First-principles data

Calculations on the (101) surface plane of CsGe2Br5 (P1, triclinic) with r2SCAN+rVV10 yield a surface energy per unit area of 0.19 J/m^2.